Calculated properties

rVV10 predicts that C4H5BrClN3 (P-1) (at 0.5 GPa) has a lowest optical phonon frequency at Γ (imaginary shown as negative) of 51.88 cm⁻¹.
PET-OMat-S (machine-learned potential) gives InPt2Sc3 (P4/mmm) a lowest optical phonon frequency at Γ (imaginary shown as negative) of 48.93 cm⁻¹.